| Formula | Case | Functional | Remark | Thermodynamic threshold (T = 0 K) [eV] |
|---|---|---|---|---|
| gas-phase dissociative electron attachment e⁻ + SiH3(iPr) → SiH2(iPr) + H⁻ | - | CCSD(T)//ωB97X-D3(BJ) | not checked against measurements | 3.21 |
| gas-phase dissociative ionization e⁻ + Rh(acac)2 → Rh(acac) + acac⁺ (rearranged) + 2 e⁻ | acac: acetylacetonato | B2GP-PLYP-D3(BJ)//ωB97X-D3(BJ) | not checked against measurements; a ground state's spin is unsure | 12.51 |
| gas-phase ion-pair formation e⁻ + RuCpMe → RuCp⁺ + CH3⁻ + e⁻ | - | CCSD(T)//ωB97X-D3(BJ) | not checked against measurements; some of this molecule's thresholds have a large triples correction | 8.66 |
| the gas-phase dissociative ionization e⁻ + AlH(OEt) → AlH⁺ + OEt + 2 e⁻ | - | B2GP-PLYP-D3(BJ)//ωB97X-D3(BJ) | not checked against measurements; a structure keeps a stray imaginary mode | 11.60 |
| gas-phase ion-pair production with cation rearrangement (e⁻ + Ta(CF₃)Cl₄ → Ta(CF₃)Cl₃⁺ + Cl⁻ + e⁻) | - | B2GP-PLYP-D3(BJ)//ωB97X-D3(BJ) | not checked against measurements | 6.92 |
| appearance of Br⁺ from gaseous CrOBr under electron impact (co-products: CrO + 2 e⁻) | - | ωB97M-V//ωB97X-D3(BJ) | not checked against measurements | 15.36 |
| dissociative electron attachment to gas-phase GaCl₂(NC₄H₈) yielding GaCl(NC₄H₈)⁻ + Cl | ligand: pyrrolidino | ωB97M-V//ωB97X-D3(BJ) | not checked against measurements | 1.93 |
| reaction ZrOBr(g) + e⁻ → ZrBr(g) + O⁻(g) | - | PBE0-D3(BJ)//ωB97X-D3(BJ) | not checked against measurements; a ground state's spin is unsure | 6.27 |